HfCl4 adsorbed on a full inhibitor layer of tris(dimethylamino)(methyl)silane (bound by SiMe(NMe2)3 + H* → SiC5H15N2* + C2H7N; 1.4 per nm²), less one molecule per cell, on OH-terminated amorphous SiO2 (4.1 OH nm⁻²) (supercell area 1.45 nm², p_gas = 10 Pa) was studied in transition-state theory on rev-vdW-DF2//r2SCAN+rVV10 (remark: not checked against measurements; one patch of a glass that a learned potential made; the slab has a lower form; with estimated vibrations), where its log10 of the equilibrium fractional coverage of the molecular (non-dissociated) precursor state at 250 °C, ignoring its reactions equals -2.5.

(cyclopentadienyl)tris(dimethylamido)hafnium adsorbed on a full inhibitor layer of methanethiol (bound by MeSH → CH3S* + ½ H2; 6.1 per nm²) on clean Cu(111) (supercell area 1.48 nm², p_gas = 10 Pa) was studied in transition-state theory on optB88-vdW//r2SCAN+rVV10 (remark: not checked against measurements; with estimated vibrations), where its log10 of the equilibrium fractional coverage of the molecular (non-dissociated) precursor state at 250 °C, ignoring its reactions equals -7.2.

TaCl5 adsorbed on amorphous Si3N4 with surface densities of 4.3 NH2 and 4.3 NH per nm² (supercell area 1.16 nm², p_gas = 10 Pa) was studied in transition-state theory on HSE06-D3(BJ)//r2SCAN+rVV10 (remark: not checked against measurements; includes a surface proton's move; one patch of a glass that a learned potential made; the slab has a lower form), where its log10 of the equilibrium fractional coverage of the molecular (non-dissociated) precursor state at 250 °C, ignoring its reactions equals 0.0.

Within transition-state theory on optB88-vdW//r2SCAN+rVV10, HfCl4 adsorbed on a full inhibitor layer of dichlorodimethylsilane (bound by SiMe2Cl2 → SiC2H6* + 2 Cl*; 2.0 per nm²), less one molecule per cell, on clean W(110) (supercell area 1.48 nm², p_gas = 10 Pa) (remark: not checked against measurements; the inhibitors move aside, over an unknown barrier; with estimated vibrations) is found to have a log10 of the equilibrium fractional coverage of the molecular (non-dissociated) precursor state at 250 °C, ignoring its reactions of 0.0.

Tetrakis(dimethylamido)hafnium adsorbed on a full inhibitor layer of chlorotrimethylsilane (bound by SiMe3Cl + H* → SiC3H9* + HCl; 2.5 per nm²), less one molecule per cell, on OH-terminated amorphous HfO2 (6.7 OH nm⁻²) (supercell area 1.19 nm², p_gas = 10 Pa) was studied in transition-state theory on optB88-vdW//r2SCAN+rVV10 (remark: not checked against measurements; one patch of a glass that a learned potential made; with estimated vibrations), where its log10 of the equilibrium fractional coverage of the molecular (non-dissociated) precursor state at 250 °C, ignoring its reactions equals -2.9.

Within transition-state theory on HSE06-D3(BJ)//r2SCAN+rVV10, MoO2Cl2 adsorbed on a full inhibitor layer of butanethiol (bound by BuSH + OH* → C4H9S* + H2O; 4.1 per nm²), less one molecule per cell, on amorphous WO3 with an OH density of 4.1 nm⁻², as a model of native W oxide (supercell area 1.46 nm², p_gas = 10 Pa) (remark: not checked against measurements; one patch of a glass that a learned potential made; with estimated vibrations) is found to have a log10 of the equilibrium fractional coverage of the molecular (non-dissociated) precursor state at 400 °C, ignoring its reactions of -6.4.

Within transition-state theory on rev-vdW-DF2//r2SCAN+rVV10, MoO2Cl2 adsorbed on a full inhibitor layer of butylphosphonic acid (bound by BuPO3H2 → PC4H10O3* + ½ H2; 5.7 per nm²), less one molecule per cell, on bare Ru(0001) (1.57 nm² cell, gas at 10 Pa) (remark: not checked against measurements; the reference layer relaxed to a lower form; with estimated vibrations) is found to have a log10 of the equilibrium fractional coverage of the molecular (non-dissociated) precursor state at 400 °C, ignoring its reactions of -0.1.

Tetrakis(dimethylamido)titanium adsorbed on a full inhibitor layer of (dimethylamino)trimethylsilane (bound by SiMe3(NMe2) + H* → SiC3H9* + C2H7N; 3.4 per nm²), less one molecule per cell, on amorphous TiO2 with 4.1 OH per nm² (1.46 nm² cell, gas at 10 Pa) was studied in transition-state theory on r2SCAN+rVV10 (remark: not checked against measurements; one patch of a glass that a learned potential made; with estimated vibrations), where its log10 of the equilibrium fractional coverage of the molecular (non-dissociated) precursor state at 250 °C, ignoring its reactions equals -7.2.

Bis(tert-butylimido)bis(dimethylamido)molybdenum adsorbed on a full inhibitor layer of (dimethylamino)trimethylsilane (bound by SiMe3(NMe2) → SiC5H14N* + ½ H2; 2.0 per nm²), less one molecule per cell, on bare Mo(110) (1.54 nm² cell, gas at 10 Pa) was studied in transition-state theory on rev-vdW-DF2//r2SCAN+rVV10 (remark: not checked against measurements; with estimated vibrations), where its log10 of the equilibrium fractional coverage of the molecular (non-dissociated) precursor state at 250 °C, ignoring its reactions equals 0.0.

Within transition-state theory on HSE06-D3(BJ)//r2SCAN+rVV10, HfCl4 adsorbed on a full inhibitor layer of acetylacetone (enol) (bound by Hacac + OH* → C5H7O2* + H2O; 3.1 per nm²), less one molecule per cell, on OH-terminated amorphous Ta2O5 (4.7 OH nm⁻²) (supercell area 1.27 nm², p_gas = 10 Pa) (remark: not checked against measurements; one patch of a glass that a learned potential made; the slab has a lower form; with estimated vibrations) is found to have a log10 of the equilibrium fractional coverage of the molecular (non-dissociated) precursor state at 250 °C, ignoring its reactions of 0.0.

Within transition-state theory on optB88-vdW//r2SCAN+rVV10, WCl5 adsorbed on a full inhibitor layer of butanethiol (bound by BuSH → C4H9S* + ½ H2; 5.6 per nm²) on bare TiN(100) slab (supercell area 1.78 nm², p_gas = 10 Pa) (remark: not checked against measurements; the reference layer relaxed to a lower form; with estimated vibrations) is found to have a log10 of the equilibrium fractional coverage of the molecular (non-dissociated) precursor state at 400 °C, ignoring its reactions of -8.5.

MoO2Br2 adsorbed on hydroxylated ZrO2(-111) in the monoclinic phase, with 4.5 bridging OH/nm² (supercell area 1.33 nm², p_gas = 10 Pa) was studied in transition-state theory on ωB97M-V//r2SCAN+rVV10 (remark: not checked against measurements; includes a rearrangement of the surface; the adsorbed molecule has a nearly broken bond), where its log10 of the equilibrium fractional coverage of the molecular (non-dissociated) precursor state at 250 °C, ignoring its reactions equals 0.0.

SiH3Cl adsorbed on OH-terminated amorphous Al2O3 (7.2 OH nm⁻²) (supercell area 1.11 nm², p_gas = 10 Pa) was studied in transition-state theory on HSE06-D3(BJ)//r2SCAN+rVV10 (remark: not checked against measurements; includes a surface proton's move; one patch of a glass that a learned potential made; the slab has a lower form), where its log10 of the equilibrium fractional coverage of the molecular (non-dissociated) precursor state at 250 °C, ignoring its reactions equals -2.7.

Within transition-state theory on rev-vdW-DF2//r2SCAN+rVV10, MoCl5 adsorbed on a full inhibitor layer of acetic acid (bound by AcOH → C2H3O2* + ½ H2; 7.2 per nm²), less one molecule per cell, on clean Pt(111) (supercell area 1.67 nm², p_gas = 10 Pa) (remark: not checked against measurements; each molecule is taken to wait as the bound ion; the adsorbed precursor is ionized, so this holds only at about one per cell; with estimated vibrations) is found to have a log10 of the equilibrium fractional coverage of the molecular (non-dissociated) precursor state at 400 °C, ignoring its reactions of -4.4.